According to HSE06, a S<sub>O</sub> center in periclase (MgO) (charge +1, spin 1/2, about D2h symmetry, nucleus: Mg with 5 O at 1.95 to 2.14 Å and 1 S at 2.31 Å, 2.31 Å from the atom with the most spin, mean of 2 alike) has a ²⁵Mg nuclear quadrupole coupling constant of -7.52 MHz, an electric field gradient asymmetry parameter of 0.04, an integrated spin magnetization in the atom's Voronoi volume of -0.003 electrons, a site-projected net spin of s character (PAW sphere) of -0.001 electrons and a net p-electron spin within the atom's projector augmented-wave sphere of -0.001 electrons.